DFT results

La2Au4Ga3Al (C222), Zn substituting for Au (site 2 of 3), 1 in 12 by r2SCAN → substitution energy 0.33 eV
PtAg3, (010) film, about 8 Å thick ({110} on the underlying cubic axes), with Au for the outermost Ag by BEEF-vdW → density of states within about 0.2 eV of the Fermi energy 0.294 states/eV per atom
ZrNiCuZn (#216), platinum incorporated on the nickel sublattice (Pt(Ni)), 1 of 8 replaced by PET-OMat-S (machine-learned potential) → substitution energy -0.91 eV
YZn2Ga, (10-10) film, about 7 Å thick (on the ordered crystal's own axes), with Dy for the outermost Y by r2SCAN → net magnetic moment μ 0.60 Bohr magnetons per atom
YInZnS3 (Cmcm), Al substituting for Zn, 1 in 6 by r2SCAN → unit-cell parameter a 3.928 Å, cell parameter along the b axis 14.69 Å, c lattice constant 10.60 Å, mean dopant-site bond length (CN = 4) 2.275 Å, relative change in volume per atom 3.945 %
In2Al3As4Sb (#119), tellurium incorporated on the arsenic sublattice (Te(As)) (site 2 of 2), 1 of 12 replaced by r²SCAN+D3(BJ) → calculated widest band gap in the vicinity of the Fermi level 0.956 eV, calculated occupied-unoccupied gap 0.000 eV
Fe3Sn (10-10) surface (#194), slab thickness = 9.3 Å by HSE06 → density of states within about 0.2 eV of the Fermi energy 0.266 states/eV per atom, spin polarisation in the vicinity of the Fermi level -27.87 %, highest spin magnetic moment among all atomic sites 3.044 Bohr magnetons
MnRuCoGa (#216) by r²SCAN+rVV10 → density of states within about 0.4 eV of the Fermi energy 0.802 states/eV per atom, spin polarisation in the vicinity of the Fermi level 59.86 %, highest spin magnetic moment among all atomic sites 3.001 Bohr magnetons
LaNi2Ga (10-10) surface (#166), slab thickness = 12.0 Å by HSE06 → calculated bandgap energy 0.00 eV
WMoCr (#129) by MACE-MPA-0 (machine-learned potential) → incompressibility 303 GPa
Hf3PtCu2Zn3 (#157), neutral interstitial carbon (C(i)), 27-atom simulation cell by PBEsol → density of states within about 0.4 eV of the Fermi energy 0.596 states/eV per atom
Ba2Zn3In4Ga (#21), silver incorporated on the indium sublattice (Ag(In)) (site 2 of 3), 1 of 12 replaced by PBEsol → unit-cell parameter a 6.568 Å, cell parameter along the b axis 6.561 Å, c lattice constant 11.37 Å, mean dopant-site bond length (CN = 4) 2.730 Å, relative change in volume per atom -0.674 %
M-type lutetium tantalate, nickel incorporated on the tantalum sublattice (Ni(Ta)), 1 of 4 replaced by CAM-B3LYP → calculated occupied-unoccupied gap 3.648 eV, net spin magnetization integrated over the cell 1 Bohr magnetons, highest spin magnetic moment among all atomic sites 0.475 Bohr magnetons
B20 PtAl, copper incorporated on the aluminum sublattice (Cu(Al)), 1 of 16 replaced by HSE06 → substitution energy 2.32 eV
Pd8AuIn2 (0 0 1) surface (#71), slab thickness = 12.0 Å by r²SCAN+SOC → density of states within about 0.2 eV of the Fermi energy 0.680 states/eV per atom
CoPS (P21/c), (100) surface, 10.7 Å film by HSE06 → conduction band minimum below the vacuum level 4.31 eV
CaMgGe (#129), neutral vacant magnesium site (Va(Mg)), 48 atoms per supercell, pure elements as reference by r2SCAN (remark: doubtful) → defect formation energy 1.58 eV
monoclinic ZrO2 (P21/c), Ca substituting for Zr, 1 in 8 by PBEsol → net spin magnetization integrated over the cell 2 Bohr magnetons, highest spin magnetic moment among all atomic sites 0.419 Bohr magnetons
RhPt2Ge4 (C2/m) by r2SCAN → unit-cell parameter a 12.22 Å, cell parameter along the b axis 3.428 Å, c lattice constant 6.260 Å, calculated density 11.04 g/cm³, mean nearest-neighbour distance 2.502 Å, lattice angle β of the conventional cell 116.0 deg
MoSi2-type Ti2Pd (I4/mmm), Ga substituting for Pd, 1 in 9 by HSE06 → density of states within about 0.4 eV of the Fermi energy 0.497 states/eV per atom
InGaAsSb (#8), neutral indium-on-antimony antisite defect (In(Sb)) (next to 2 Ga and 2 In), 36-atom simulation cell by HSE06 → calculated occupied-unoccupied gap 0.149 eV
AgBS2 (#122) by r2SCAN → volume 16.1 Å³/atom
CaAu2In (#225) by rMS-RPBEl → density of states within about 0.4 eV of the Fermi energy 0.353 states/eV per atom
ScRh2Si (1 0 0) surface (#139), slab thickness = 8.2 Å by PBEsol → density of states within about 0.2 eV of the Fermi energy 0.447 states/eV per atom
Y4N3 (#139) by HSE06 → calculated bandgap energy 0.00 eV
Ba2SrCaO4 (#123) by rSCAN (remark: doubtful: the cell and its end members may not have kept one structure) → enthalpy of mixing ΔH_mix from the Pm-3m end members Sr3CaO4 and Ba3CaO4 32.19 meV per atom
YZnRhGe2 (I-4m2), (100) surface, 6.0 Å film by HSE06 → calculated bandgap energy 0.00 eV
TiCoPtAl (#160), palladium incorporated on the platinum sublattice (Pd(Pt)), 1 of 8 replaced by HSE06 → calculated widest band gap in the vicinity of the Fermi level 0.428 eV, calculated occupied-unoccupied gap 0.428 eV, net spin magnetization integrated over the cell 0.000 Bohr magnetons, highest spin magnetic moment among all atomic sites 1.856 Bohr magnetons
MgPd4In3 (#139), neutral palladium-on-indium antisite defect (Pd(In)) (8-fold site), 32 atoms per supercell, pure elements as reference by MS-B86bl (remark: doubtful: it includes the strain energy of another functional's geometry) → defect formation energy 0.82 eV
Nb2MoCu (#123), tungsten incorporated on the molybdenum sublattice (W(Mo)), 1 of 8 replaced by r2SCAN → density of states within about 0.4 eV of the Fermi energy 0.734 states/eV per atom
Co2PtNi2 (R-3m), (10-11) surface, 6.7 Å film by LDA → net magnetic moment μ 1.07 Bohr magnetons per atom
La2AuCu, (110) film, about 8 Å thick (on the ordered crystal's own axes) by N12-SX → calculated bandgap energy 0.00 eV